First-principles data

[DD-RSH-CAM] orthorhombic Pb3ZrTi2O9 (Pmm2, No. 25), Tl substituting for Pb, site 2g at 0 0.33 0.0: ε(+/-) − E_v = 1.04 eV, E_c − ε(+/-) = 2.91 eV
[r²SCAN with HSE06 band edges] monoclinic Ca3HfZr2N6 (C2/m, No. 12), Ca vacancy, site 2a at 0 0 0, in the growth that favours it most (remark: further charges may be stable): ΔH_f (E_F = E_VBM + E_g/2) = 2.77 eV
[r²SCAN+rVV10] In0.875Co0.125Sb (F-43m, No. 216), statistically disordered mixed crystal: mean In–Sb NN distance = 2.82 Å, mean Co–Sb NN distance = 2.55 Å
[r2SCAN] trigonal YScAg2Sn2 (P3m1, No. 156), (0001) surface, top layer Ag, then Sn and Sc: work function Φ = 4.92 eV